Simulation summary

1. Ca₂N₂S (C2/c, #15): LDA density of states within about 0.2 eV of the Fermi level 0.540 states/eV per atom
2. ordered NbS₀.₅Se₁.₅ (P3m1, #156): r²SCAN-L density of states within about 0.2 eV of the Fermi level 0.974 states/eV per atom
3. Co₂OS (I4̄2d, #122): SCAN (remark: not the ground state; doubtful) density of states within about 0.2 eV of the Fermi level 1.031 states/eV per atom
4. TiMnTe4 (C2/m): HSE06 density of states within about 0.2 eV of the Fermi level 0.300 states/eV per atom, spin polarisation near the Fermi level 54.60 %, largest spin moment on one atom 4.005 μB
5. Sc2HfPd (P4/mmm): PBEsol density of states within about 0.2 eV of the Fermi level 1.141 states/eV per atom, mean Fermi velocity 2.912 10⁵ m/s, shear modulus (Hill average) 46.12 GPa, Young's modulus (Hill average) 119.5 GPa, elastic constant C11 166.8 GPa, elastic constant C12 62.07 GPa
6. Nb3W2Mo3 (Immm), +2% biaxial strain in the (001) plane: PBEsol density of states within about 0.2 eV of the Fermi level 0.480 states/eV per atom, energy relative to the unstrained cell 15.46 meV/atom, mean in-plane stress, positive in tension 7.279 GPa
7. InCuCo (I4mm, #107), at p = 8 GPa: WC density of states within about 0.2 eV of the Fermi level 0.657 states/eV per atom, mean Fermi velocity 2.950 10⁵ m/s
8. AuSe₂Br₆ (P1̄, #2), at p = 1 GPa: r²SCAN+D3(BJ) density of states within about 0.2 eV of the Fermi level 0.315 states/eV per atom
9. Fe2Ir4GaAl (P4/mmm): r²SCAN-L density of states within about 0.2 eV of the Fermi level 0.667 states/eV per atom, spin polarisation near the Fermi level -76.00 %, largest spin moment on one atom 3.206 μB
10. In₃Rh₄Sc (R3̄m, #166), +4.5% shear deformation between [11̄00] and [0001]: r²SCAN+SOC (remark: doubtful: the average over energy may be far from the value at the Fermi level itself, and can even change the other way) density of states within about 0.2 eV of the Fermi level 0.464 states/eV per atom
11. CoVBaP₂ (I4̄m2, #119): LAK density of states within about 0.2 eV of the Fermi level 0.383 states/eV per atom, spin polarisation near the Fermi level -14.39 %, largest spin moment on one atom 1.450 μB
12. GaNi₃ (I4/mmm, #139), -0.75% axial strain in the [110] direction: SOGGA11 (remark: doubtful: the average over energy may be far from the value at the Fermi level itself, and can even change the other way) density of states within about 0.2 eV of the Fermi level 1.554 states/eV per atom
13. tin ditelluride (P6₃/mmc, #194): LDA (remark: doubtful) density of states within about 0.2 eV of the Fermi level 0.462 states/eV per atom
14. Au₅Cr₃ (Cmmm, #65), (001) in-plane biaxial strain of -3%: PBEsol (remark: not the ground state) density of states within about 0.2 eV of the Fermi level 0.769 states/eV per atom, spin polarisation near the Fermi level 38.22 %, largest spin moment on one atom 3.521 μB, energy relative to the unstrained cell 19.00 meV/atom, mean in-plane stress, positive in tension -6.525 GPa
15. NiRhPdGa (F-43m): TM density of states within about 0.2 eV of the Fermi level 0.979 states/eV per atom, mean Fermi velocity 1.918 10⁵ m/s, spin polarisation near the Fermi level -75.28 %, largest spin moment on one atom 0.712 μB
16. PtCoCu2Al6 (P3m1): LAK density of states within about 0.2 eV of the Fermi level 0.218 states/eV per atom
17. AlGa₃Pt₄Sr₂ (P4̄m2, #115), +2% axial strain in the [001] direction: MGGAC density of states within about 0.2 eV of the Fermi level 0.449 states/eV per atom
18. Mo (Im-3m): WC density of states within about 0.2 eV of the Fermi level 0.628 states/eV per atom, mean Fermi velocity 7.852 10⁵ m/s
19. V₂Nb₅ (I4/mmm, #139), -3.6% biaxial strain in (001), no Poisson relaxation: r2SCAN (remark: doubtful: the average over energy may be far from the value at the Fermi level itself, and can even change the other way) density of states within about 0.2 eV of the Fermi level 1.343 states/eV per atom
20. PbZr₂B (R3̄m, #166): r²SCAN+rVV10 density of states within about 0.2 eV of the Fermi level 0.288 states/eV per atom, mean Fermi velocity 6.443 10⁵ m/s
21. La2NiAl4Ge2 (I4/mmm): vdW-DF-cx density of states within about 0.2 eV of the Fermi level 0.512 states/eV per atom
22. SnInCu (P4mm, #99), at p = 4 GPa: LDA density of states within about 0.2 eV of the Fermi level 0.403 states/eV per atom
23. Al₃Pd₂RhY₂La (Amm2, #38), under uniaxial strain of +3% in the [001] direction, other dimensions fixed: r2SCAN density of states within about 0.2 eV of the Fermi level 0.683 states/eV per atom
24. ZrTi₂C (P6₃/mmc, #194), cell parameters taken from Ti₂AlC: PBEsol density of states within about 0.2 eV of the Fermi level 0.612 states/eV per atom
25. LaAuO3 (Pm-3m): WC density of states within about 0.2 eV of the Fermi level 0.156 states/eV per atom
26. Ti2RuFeO6 (Cm): PBEsol density of states within about 0.2 eV of the Fermi level 0.364 states/eV per atom, spin polarisation near the Fermi level -77.83 %, largest spin moment on one atom 3.598 μB
27. LiPt (Pmmn, #59): WC density of states within about 0.2 eV of the Fermi level 0.557 states/eV per atom, mean Fermi velocity 4.469 10⁵ m/s
28. GaAg₇ (Pmmm, #47): LDA density of states within about 0.2 eV of the Fermi level 0.291 states/eV per atom
29. Pt₈Ti (I4/mmm, #139), under uniaxial strain of -3% in the [110] direction, other dimensions fixed: r2SCAN density of states within about 0.2 eV of the Fermi level 0.860 states/eV per atom, energy relative to the unstrained cell 16.18 meV/atom, uniaxial stress, positive in tension -11.71 GPa
30. InLa₆Ge₂ (P6̄2m, #189), cell parameters taken from La₆InSn₂: PBEsol density of states within about 0.2 eV of the Fermi level 1.205 states/eV per atom
31. W₃Cr₃Ge₂ (R32, #155): HSE06 density of states within about 0.2 eV of the Fermi level 0.461 states/eV per atom
32. CoPtNi2Si5 (Imm2), +4.5% biaxial strain in the (001) plane: r²SCAN+rVV10 density of states within about 0.2 eV of the Fermi level 0.394 states/eV per atom